DFT results

Task: estimate the r2SCAN+SOC result for In3PSb2 (P3m1).
Answer: formation energy from the elements -0.24 eV atom⁻¹

Q: What does PBEsol give for SnAgLi2 (Fm-3m) (fixed Rh2AgSn cell) (remark: doubtful: two programs disagree under PBEsol)?
A: The total EPC strength λ is 0.570.

Q: What does PET-OMat-S (machine-learned potential) give for Cu4ZrLi (F-43m) (remark: without LO-TO splitting)?
A: The maximum zone-center phonon frequency (no LO-TO splitting) is 354 1/cm.

Q: What does LDA give for CdNaKTe2 (I-4m2)?
A: The bulk modulus is 26 GPa.

Q: What does PBEsol give for chalcopyrite CuBSe2 (uniaxially strained by -4.5% along [001])?
A: The average volume per atom is 16.4 Å³ per atom.

Q: What does r2SCAN give for La2Ni2AsP (P-6m2)?
A: The ρ × λ parallel to the c axis is 61.54 10⁻¹⁶ Ω m².

Q: What does HSE06 give for Pt5Fe4 (I4/mmm)?
A: The N(E) within ~0.2 eV of EF is 0.222 states/eV per atom, the spin polarization near EF is -22.41 % and the maximum spin magnetic moment on a single atom is 3.597 μ_B.

Task: estimate the HSE06 result for TaYAs (I4/mmm) (+1.5% isotropic strain within the (001) plane) (remark: doubtful: the k-mesh, or the interpolation on it, may be too coarse).
Answer: N(E) within ~0.2 eV of EF 0.513 states/eV per atom

Task: estimate the HSE06 result for GaNi2Hf (Fm-3m).
Answer: theoretical electronic band gap 0.00 eV

Q: What does PBEsol give for ordered Ba0.5Sr0.5Te (R3m)?
A: The bulk modulus is 33 GPa.

Task: estimate the HSE06 result for RhAgS2 (P-3m1) (fixed NaRhS2 cell).
Answer: theoretical Eg^dir 1.374 eV

Task: estimate the WC result for CsRbTe (F-43m) (remark: doubtful).
Answer: direction-averaged hole mass mh (harmonic mean) 1.918 m_e